DFT results

Task: estimate the DFT-r2SCAN result for Ca3Zn3Te2O12 garnet.
Answer: electron density of states mass 0.39 m_e, effective density of conduction states at 300 K 6.1e+18 per cm³, distance to the next conduction band 1.18 eV, hole mass 7.3 m_e, hole density of states mass 8.4 m_e and effective density of valence states at 300 K 6.1e+20 per cm³